DFT results

## SiC (polytype 3C, space group F-43m, dopant As, Si-site dopant occupancy 6.25%, concentration 3.0×10²¹ cm⁻³), periodically repeated neutral dopants, lattice constants fixed at the undoped r2SCAN values, no SOC
LAK on r2SCAN geometries results
remark: not checked against measurements
Fermi energy measured from the bottom of the conduction band: 0.914 eV

## P63mc 4H-SiC with 2.08% P occupancy of the Si sublattice (1.0×10²¹ cm⁻³), neutral impurity under periodic boundary conditions, cubic-like (k) site surrounded by 4 C, site-symmetry group 3m, cell held at the undoped r2SCAN lattice, without spin-orbit coupling
TASK on r2SCAN geometries results
remark: not checked against measurements; another form is close in energy, and other methods may prefer it
rigid-band EF − E_CBM of the pure host at equal electron concentration: 0.380 eV
g(EF) of the undoped host in the rigid-band model at equal electron concentration: 6.1e+21 per eV per cm³

## 3C-SiC (F-43m) with As on 3.12% of the C sites (1.5×10²¹ cm⁻³), periodic array of neutral dopants, at the undoped r2SCAN lattice, no spin-orbit coupling
HSE06 on r2SCAN geometries results
remark: not checked against measurements
penetration of the Fermi level into the conduction band of the impurity-free host with as many electrons in a uniform positive background: 0.668 eV

## S-doped InP (F-43m, 6.1×10²⁰ cm⁻³, 3.12% of P sites substituted), without spin-orbit coupling, r2SCAN+rVV10 cell size and shape kept as before doping, periodically spaced neutral dopants
TASK on r2SCAN geometries results
remark: not checked against measurements; the Fermi level is uncertain; the sampled k-points may miss some valleys
Fermi energy measured from the bottom of the conduction band: 0.790 eV

## GaN (P63mc) at a doping level of 1.2×10²¹ cm⁻³ (2.78% substitution of Ga by Ge), periodically repeated neutral dopants, lattice constants fixed at the undoped r2SCAN values, no SOC
r²SCAN results
remark: not checked against measurements
Fermi energy measured from the bottom of the conduction band: 1.333 eV

## Si3Ge in the P-4m2 structure with phosphorus substituting for 12.5% of the germanium (1.5×10²¹ dopant atoms per cm³), atomically ordered alloy, neutral dopants on a regular lattice, r2SCAN cell of the dopant-free crystal, SOC off
HSE06 on r2SCAN geometries results
remark: not checked against measurements
rigid-band EF − E_CBM of the pure host at equal electron concentration: 0.540 eV
g(EF) of the undoped host in the rigid-band model at equal electron concentration: 6.8e+21 per eV per cm³

## InAs:S (F-43m, [S] = 1.1×10²¹ cm⁻³, 6.25% of the As sublattice), without spin-orbit coupling, r2SCAN+rVV10 cell size and shape kept as before doping, periodically spaced neutral dopants
HSE06 on r2SCAN geometries results
remark: not checked against measurements; the sampled k-points may miss some valleys
penetration of the Fermi level into the conduction band of the impurity-free host with as many electrons in a uniform positive background: 1.519 eV

## InGaZnO4 (space group R3m) with 6.25% Zr substitution on the Zn sublattice (7.7×10²⁰ cm⁻³), crystalline, separate Ga and Zn layers, periodic dopants (q = 0), undoped r2SCAN cell, w/o SOC
r²SCAN results
remark: not checked against measurements
Fermi energy measured from the bottom of the conduction band: 1.397 eV

## GaN (P63mc) at a doping level of 1.2×10²¹ cm⁻³ (2.78% substitution of N by O), periodically repeated neutral dopants, lattice constants fixed at the undoped r2SCAN values, no SOC
HSE06 on r2SCAN geometries results
remark: not checked against measurements
penetration of the Fermi level into the conduction band of the impurity-free host with as many electrons in a uniform positive background: 1.370 eV

## ZnO (P63mc) with Nb on 6.25% of the Zn sites (2.6×10²¹ cm⁻³), periodic array of neutral dopants, at the undoped r2SCAN lattice, no spin-orbit coupling
LAK on r2SCAN geometries results
remark: not checked against measurements
penetration of the Fermi level into the conduction band of the impurity-free host with as many electrons in a uniform positive background: 1.746 eV

## InGaZnO4 (R3m) with Sn on 25% of the Ga sites (3.1×10²¹ cm⁻³), crystal with Ga and Zn in separate layers, periodic array of neutral dopants, at the undoped r2SCAN lattice, no spin-orbit coupling
LAK on r2SCAN geometries results
remark: not checked against measurements
rigid-band EF − E_CBM of the pure host at equal electron concentration: 1.952 eV
g(EF) of the undoped host in the rigid-band model at equal electron concentration: 3.4e+21 per eV per cm³

## Sb-doped SiGe (F-43m, 8.7×10²⁰ cm⁻³, 3.7% of Si sites substituted), atomically ordered alloy, neutral dopants on a regular lattice, r2SCAN cell of the dopant-free crystal, SOC off
HSE06 on r2SCAN geometries results
remark: not checked against measurements
penetration of the Fermi level into the conduction band of the impurity-free host with as many electrons in a uniform positive background: 0.269 eV